First-principles data

With PBEsol, we obtain for GaAlP2 (Cm) (on the lattice of InAlP2) a hole mass (harmonic mean over directions) of 0.226 m_e.
With PBE+D3(BJ), we obtain for monoclinic ordered SnS1.25Se0.75 (Cm, no. 8) (+1.5% [010] uniaxial strain) a hole mass (harmonic mean over directions) of 0.750 m_e, an energy relative to the unstrained cell of 1.605 meV/atom and a uniaxial stress, positive in tension of 1.456 GPa.
Calculations on tetragonal ordered Ge0.5Si0.5O2 (I41md, no. 109) (-0.5% [110] uniaxial strain) with revPBE+D3(BJ) yield a hole mass (harmonic mean over directions) of 1.338 m_e.
With LDA, we obtain for orthorhombic TiSi3O8 (Cmmm, no. 65) (under biaxial strain of -1.6% in the (100) plane) a hole mass (harmonic mean over directions) of 1.513 m_e.
Calculations on Ge3Si3N8 (Pm) with PBEsol yield a hole mass (harmonic mean over directions) of 1.293 m_e.
With PBE, we obtain for tetragonal Cs2CuInBr6 (I4/mmm, no. 139) ((110) in-plane biaxial strain of +1.5%, no out-of-plane cell relaxation) (remark: doubtful) a hole mass (harmonic mean over directions) of 1.036 m_e.
With PBEsol, we obtain for monoclinic Ge2COS (Cc, no. 9) (under biaxial strain of +0.75% in the (001) plane) a hole mass (harmonic mean over directions) of 1.605 m_e.
Calculations on hexagonal BP (P-6m2, no. 187) (under biaxial strain of -2% in the (0001) plane) with GFN1-xTB (tight binding) yield a hole mass (harmonic mean over directions) of 0.281 m_e, an energy relative to the unstrained cell of 24.21 meV/atom and a mean in-plane stress, positive in tension of -12.86 GPa.
With TPSS, we obtain for tetragonal SrMg2N2 (P4mm, no. 99) (remark: doubtful) a hole mass (harmonic mean over directions) of 1.191 m_e.
With PBE, we obtain for CaHfTa2O8 (P2) (-2.4% uniaxial strain along [001]) (remark: doubtful) a hole mass (harmonic mean over directions) of 2.443 m_e.
With mBJ, we obtain for monoclinic ordered ZnS0.75Se0.25 (Pm, no. 6) a hole mass (harmonic mean over directions) of 0.594 m_e.
With PBE, we obtain for Sr2HfSnO6 (C2/m) (remark: doubtful) a hole mass (harmonic mean over directions) of 2.099 m_e.
With PBEsol, we obtain for a 2D form of ZrBr2 a hole mass (harmonic mean over directions) of 0.950 m_e.
Calculations on Hf3ZrO8 (I-42m) with PBEsol (remark: doubtful) yield a hole mass (harmonic mean over directions) of 1.221 m_e.
With LDA, we obtain for orthorhombic B3N2P (Imm2, no. 44) (uniaxial ε_[100] = +1.6%, ε⊥ = 0) (remark: doubtful) a hole mass (harmonic mean over directions) of 0.354 m_e.
With PBEsol, we obtain for a 2D form of InS a hole mass (harmonic mean over directions) of 3.629 m_e.
Calculations on Mg3ZnO4 (C2/m) (-3.6% biaxial strain in the (001) plane) with PBEsol (remark: doubtful) yield a hole mass (harmonic mean over directions) of 1.436 m_e.
Calculations on NaAsSeTe (R3m) with PBEsol (remark: doubtful) yield a hole mass (harmonic mean over directions) of 0.451 m_e.
Calculations on SnSiO4 (I-4) with PBEsol (remark: doubtful) yield a hole mass (harmonic mean over directions) of 4.945 m_e.
With LDA, we obtain for trigonal SnPtS4 (P3m1, no. 156) a hole mass (harmonic mean over directions) of 1.323 m_e.
With PBE, we obtain for α-AgSbS2 (C2/c) (remark: doubtful) a hole mass (harmonic mean over directions) of 1.149 m_e.
With WC, we obtain for AlGa3P4 (P-43m) (+2.4% biaxial strain in the (001) plane) a hole mass (harmonic mean over directions) of 0.227 m_e.
With PBE, we obtain for cubic perovskite PbHfO3 (external pressure of 4 GPa) a hole mass (harmonic mean over directions) of 0.479 m_e.
Calculations on triclinic MgCdZn2O4 (P1, no. 1) with r2SCAN yield a hole mass (harmonic mean over directions) of 0.782 m_e and an energy relative to the Amm2 order of -6.237 meV/atom.